Calculated properties

| Formula | Symmetry | System | Functional | Result |
|---|---|---|---|---|
| NbWAl₆ | Cmmm | - | GGA-PBEsol | Debye temperature from elastic wave velocities 536.5 K |
| TaW₃Se₄Te₄ | P3m1 | - | LDA | DOS within ~0.4 eV of EF 0.219 states/eV per atom |
| Nb₂AsP | Cm | -4.5% uniaxial strain along [100] | r²SCAN | maximum distance from Nb to its first-shell neighbors 2.634 Å; strain averaged over the two transverse directions 1.190 % |
| CoAl2 | C2/c | on the lattice of CoIn2 | GGA-PBEsol | avg. NN distance rNN 2.606 Å; ⟨d⟩ from the Al site to its 4 NNs 2.647 Å |